{"compound": "HoSCl", "space_group": "Pmmn, #59", "system": "2 GPa", "method": "r2SCANh", "magnetic moment [μB/atom]": 1.33}
{"compound": "FeIr7", "space_group": "Fm-3m", "method": "DFT-HSE06", "theoretical energy gap [eV]": 0.00}
{"compound": "Ba2VO3H", "space_group": "Immm", "system": "at 12 GPa", "method": "DFT-HSE06", "volume per atom [Å³ per atom]": 13.5}
{"compound": "HfNbCS", "space_group": "P-3m1, #164", "method": "DFT-PBEsol", "formation energy [eV atom⁻¹]": -1.20}
{"compound": "VPb2", "space_group": "P6222", "method": "DFT-PBEsol", "remark": "not the ground state", "formation energy [eV atom⁻¹]": 0.53}
{"compound": "KOsF6", "space_group": "R-3", "method": "DFT-PBEsol", "remark": "doubtful", "CBM effective mass [m_e]": 5.68}
{"compound": "CuHfNS", "space_group": "R-3m, #166", "method": "DFT-r2SCAN", "formation energy [eV atom⁻¹]": -1.33}
{"compound": "SrO", "space_group": "P63/mmc", "system": "+2% biaxial strain in the (11-20) plane, other dimensions held", "method": "TASK", "reflectivity at 589 nm [%]": 7.822, "real refractive index (589 nm)": 1.776, "589 nm extinction coefficient": 0.000, "real refractive index (193 nm)": 2.176, "193 nm extinction coefficient": 0.251, "measured": "unstrained SrO (rock-salt, Fm-3m): refractive index = 1.87 (at 589 nm)"}
{"compound": "Mg2MnAs2O8", "space_group": "P-1", "method": "DFT-r2SCAN", "remark": "doubtful: it includes the strain energy of another functional's geometry", "formation energy [eV atom⁻¹]": -2.08}
{"compound": "Ga3AlPAs3", "space_group": "Pmm2, #25", "system": "under uniaxial strain of +1.5% in the [100] direction", "method": "DFT-HSE06", "lattice constant a [Å]": 4.035, "cell length b [Å]": 7.948, "lattice parameter c [Å]": 5.584, "mass density [g/cm³]": 4.561, "average nearest-neighbor distance ⟨d_NN⟩ [Å]": 2.419, "shortest Ga–X distance (X in the first shell) [Å]": 2.383}
{"compound": "HfZrAsP", "space_group": "P-6m2, #187", "method": "HISS", "density of states within about 0.2 eV of the Fermi energy [states/eV per atom]": 0.199}
{"compound": "Nb3In", "space_group": "Pm-3n, #223", "method": "MS1", "theoretical energy gap [eV]": 0.00, "measured": "band gap = 0 eV (a metal, no gap)"}